Calculated properties

At the HSE level, orthorhombic CsHIRb3Te (space group Imm2, #44) shows an average nearest-neighbor distance for rubidium atoms of 3.145 Å.